Simulation summary

Calculations on a nanosheet of PtZrSn₂S₄Se₄ (uniaxial strain of +0.75% in the sheet plane, transverse to the shortest primitive vector) with r2SCAN yield an electron affinity of 5.38 eV.